Simulation summary

At the harmonic transition-state theory on r2SCAN+rVV10//rev-vdW-DF2 level, the decomposition of surface-bound SiCl3 to surface-bound SiCl2 and chlorine adatom on Rh(211) (remark: the same calculation in rev-vdW-DF2 missed its lab check on barriers; no saddle was found on the path; the slab's lower magnetic state isn't used) shows a log10 of the forward rate constant in s⁻¹ at 200 °C of 11.5, a log10 of the forward rate constant in s⁻¹ at 300 °C of 11.8, a log10 of the forward rate constant in s⁻¹ at 400 °C of 12.1 and a log10 of the reverse rate constant in s⁻¹ at 300 °C, per site at unit coverages of 1.7.
At the harmonic transition-state theory on RPBE//rev-vdW-DF2 level, the reaction iPr-dad* → CH3CH(CH2)NCHCHNCH(CH3)CH3* + H* on Ni-terminated δ-Ni2Si(100) (axes b < a < c) (iPr-dad: 1,4-diisopropyl-1,4-diazabutadiene) shows a log10 of the forward rate constant in s⁻¹ at 200 °C of 0.9, a log10 of the forward rate constant in s⁻¹ at 300 °C of 2.9, a log10 of the forward rate constant in s⁻¹ at 400 °C of 4.3, a log10 of the reverse rate constant in s⁻¹ at 300 °C, per site at unit coverages of 7.1 and a log10 of the reaction probability per gas-surface collision at 300 °C of -14.5.
At the harmonic transition-state theory on optB88-vdW//rev-vdW-DF2 level, the reaction AlCl2F* → AlCl2* + F* on Al/Co-terminated CoAl(110) (remark: the same calculation in rev-vdW-DF2 missed its lab check on barriers; no saddle was found on the path) shows a log10 of the forward rate constant in s⁻¹ at 200 °C of 7.1, a log10 of the forward rate constant in s⁻¹ at 300 °C of 8.3, a log10 of the forward rate constant in s⁻¹ at 400 °C of 9.2, a log10 of the reverse rate constant in s⁻¹ at 300 °C, per site at unit coverages of 13.1 and a log10 of the reaction probability per gas-surface collision at 300 °C of 0.0.
According to harmonic transition-state theory on rev-vdW-DF2, the reaction Ta((CH3)3CN)(CH3NCH2)(N(CH3)2)2* → Ta((CH3)3CN)(N(CH3)2)2* + CH3NCH2* on N-terminated ε-TaN(10-11) (remark: this method missed its lab check on barriers) has a log10 of the forward rate constant in s⁻¹ at 200 °C of 10.2, a log10 of the forward rate constant in s⁻¹ at 300 °C of 10.7, a log10 of the forward rate constant in s⁻¹ at 400 °C of 11.0 and a log10 of the reverse rate constant in s⁻¹ at 300 °C, per site at unit coverages of -8.7.
At the harmonic transition-state theory on rev-vdW-DF2 level, splitting of CHCO* into co-products CH* and CO* on the (211) face of iridium (remark: this method missed its lab check on barriers) shows a log10 of the forward rate constant in s⁻¹ at 200 °C of 9.1, a log10 of the forward rate constant in s⁻¹ at 300 °C of 10.0, a log10 of the forward rate constant in s⁻¹ at 400 °C of 10.6 and a log10 of the reverse rate constant in s⁻¹ at 300 °C, per site at unit coverages of -1.3.
At the harmonic transition-state theory on rev-vdW-DF2 level, H* + RuF2* → HF* + RuF* on Al-terminated RuAl(100) (remark: this method missed its lab check on barriers; only an estimate, as no saddle converged) shows a common logarithm of the rate constant of the forward reaction in s⁻¹ per site, at 200 °C and unit coverages of -3.5, a common logarithm of the rate constant of the forward reaction in s⁻¹ per site, at 300 °C and unit coverages of -0.4, a common logarithm of the rate constant of the forward reaction in s⁻¹ per site, at 400 °C and unit coverages of 1.8 and a log10 of the reverse rate constant in s⁻¹ at 300 °C, per site at unit coverages of 11.4.
According to harmonic transition-state theory on RPBE//rev-vdW-DF2, the reaction Mo(OH)Cl4* + H* → MoCl4* + H2O* on Si-terminated tetragonal MoSi2(112) (remark: the surface itself rearranges; the saddle is only one stage's, and another may be higher; DFT didn't follow the whole path) has a common logarithm of the rate constant of the forward reaction in s⁻¹ per site, at 200 °C and unit coverages of -3.6, a common logarithm of the rate constant of the forward reaction in s⁻¹ per site, at 300 °C and unit coverages of -0.7, a common logarithm of the rate constant of the forward reaction in s⁻¹ per site, at 400 °C and unit coverages of 1.4 and a log10 of the reverse rate constant in s⁻¹ at 300 °C, per site at unit coverages of 6.7.
According to harmonic transition-state theory on r2SCAN+rVV10//rev-vdW-DF2, the decomposition of surface-bound AlCl3 to surface-bound AlCl2 and chlorine adatom on Mo(111) (remark: the same calculation in rev-vdW-DF2 missed its lab check on barriers; it probably has a faster way to split) has a log10 of the forward rate constant in s⁻¹ at 200 °C of 9.4, a log10 of the forward rate constant in s⁻¹ at 300 °C of 9.9, a log10 of the forward rate constant in s⁻¹ at 400 °C of 10.3, a log10 of the reverse rate constant in s⁻¹ at 300 °C, per site at unit coverages of 7.4 and a log10 of the reaction probability per gas-surface collision at 300 °C of 0.0.
At the harmonic transition-state theory on r2SCAN+rVV10//rev-vdW-DF2 level, AlF3* → AlF2* + F* on Al/Ir-terminated IrAl(110) (remark: the same calculation in rev-vdW-DF2 missed its lab check on barriers) shows a log10 of the forward rate constant in s⁻¹ at 200 °C of 4.1, a log10 of the forward rate constant in s⁻¹ at 300 °C of 5.7, a log10 of the forward rate constant in s⁻¹ at 400 °C of 6.8, a log10 of the reverse rate constant in s⁻¹ at 300 °C, per site at unit coverages of 11.6 and a log10 of the reaction probability per gas-surface collision at 300 °C of 0.0.
At the harmonic transition-state theory on optB88-vdW//rev-vdW-DF2 level, CHNH(ads) → CH(ads) + NH(ads) on CoSi2(111) with Si termination (remark: the same calculation in rev-vdW-DF2 missed its lab check on barriers) shows a log10 of the forward rate constant in s⁻¹ at 200 °C of -0.6, a log10 of the forward rate constant in s⁻¹ at 300 °C of 1.9, a log10 of the forward rate constant in s⁻¹ at 400 °C of 3.6 and a log10 of the reverse rate constant in s⁻¹ at 300 °C, per site at unit coverages of 9.3.
According to harmonic transition-state theory on optB88-vdW//rev-vdW-DF2, the reaction SiH3N(CH3)2* → N(CH3)2* + SiH3* on Ru/Si-terminated CsCl-type RuSi(110) (remark: the same calculation in rev-vdW-DF2 missed its lab check on barriers; the saddle has no imaginary mode on a rigid slab; it probably has a faster way to split) has a log10 of the forward rate constant in s⁻¹ at 200 °C of 2.9, a log10 of the forward rate constant in s⁻¹ at 300 °C of 4.8, a log10 of the forward rate constant in s⁻¹ at 400 °C of 6.0, a log10 of the reverse rate constant in s⁻¹ at 300 °C, per site at unit coverages of 8.8 and a log10 of the reaction probability per gas-surface collision at 300 °C of 0.0.
According to harmonic transition-state theory on RPBE//rev-vdW-DF2, the reaction Mo((CH3)3CNH)((CH3)3CN)(NH)* → Mo((CH3)3CNH2)((CH3)3CN)N* on Mo/N-terminated β-Mo2N(001) has a log10 of the forward rate constant in s⁻¹ at 200 °C of -8.2, a log10 of the forward rate constant in s⁻¹ at 300 °C of -4.5, a log10 of the forward rate constant in s⁻¹ at 400 °C of -1.9 and a log10 k_r (s⁻¹) for the reverse reaction at 300 °C of -1.4.
At the harmonic transition-state theory on RPBE//rev-vdW-DF2 level, the reaction Al(CH3)3* → Al(CH3)2* + CH3* on Al-terminated θ-CuAl2(001) precovered with 5.5 Cl per nm² (1.46 nm² cell) (remark: the surface itself rearranges; the layer rearranges into a higher form than its reference, and a lower one may exist; may be too fast, as any rise to the separated fragments isn't counted) shows a log10 of the forward rate constant in s⁻¹ at 200 °C of 2.0, a log10 of the forward rate constant in s⁻¹ at 300 °C of 3.7, a log10 of the forward rate constant in s⁻¹ at 400 °C of 4.8 and a base-10 logarithm of the reaction probability per incident gas molecule at 300 °C, if not blocked by the layer of -15.8.
According to harmonic transition-state theory on r2SCAN+rVV10//rev-vdW-DF2, the reaction CHC(O)NC* → CNCO* + CH* on Ru(10-15) (remark: the same calculation in rev-vdW-DF2 missed its lab check on barriers) has a log10 of the forward rate constant in s⁻¹ at 200 °C of 5.6, a log10 of the forward rate constant in s⁻¹ at 300 °C of 6.9, a log10 of the forward rate constant in s⁻¹ at 400 °C of 7.8 and a log10 of the reverse rate constant in s⁻¹ at 300 °C, per site at unit coverages of 1.5.
According to harmonic transition-state theory on optB88-vdW//rev-vdW-DF2, the reaction cyclo[C(CH2CH3)CH2CH2CH2CH2]* → cyclo[C(CH2CH3)CH2CH2CH2CH]* + H* on Ni/Si-terminated NiSi(010) (axes b < a < c) (remark: the same calculation in rev-vdW-DF2 missed its lab check on barriers) has a log10 of the forward rate constant in s⁻¹ at 200 °C of 1.7, a log10 of the forward rate constant in s⁻¹ at 300 °C of 3.7, a log10 of the forward rate constant in s⁻¹ at 400 °C of 5.0 and a log10 of the reverse rate constant in s⁻¹ at 300 °C, per site at unit coverages of -1.6.
At the harmonic transition-state theory on r2SCAN+rVV10//rev-vdW-DF2 level, CNH2_ad → CNH_ad + H_ad on IrSi (011) (Si-terminated, axes b < a < c) (remark: the same calculation in rev-vdW-DF2 missed its lab check on barriers) shows a log10 of the forward rate constant in s⁻¹ at 200 °C of 3.8, a log10 of the forward rate constant in s⁻¹ at 300 °C of 5.3, a log10 of the forward rate constant in s⁻¹ at 400 °C of 6.5 and a log10 of the reverse rate constant in s⁻¹ at 300 °C, per site at unit coverages of 2.6.